Calculated properties

## interstitial O diffusion along the Σ5 (210)[001] symmetric tilt boundary of CsCl-type RuAl
DFT (PBEsol) results
remark: not checked against measurements
segregation energy relative to the same defect in bulk RuAl (negative = favourable): -0.86 eV